r2SCAN predicts that an O atom (bonded to 2 In, 1 Ga and 1 Zn at 1.88 to 2.36 Å) in amorphous InGaZnO4 (cooled at 270 K/ps) (defect-free, quenched sample 7) (remark: such values missed their lab check; a learned potential made the glass) has a ¹⁷O C_Q of 2.74 MHz and an asymmetry parameter of the nuclear quadrupole interaction of 0.37.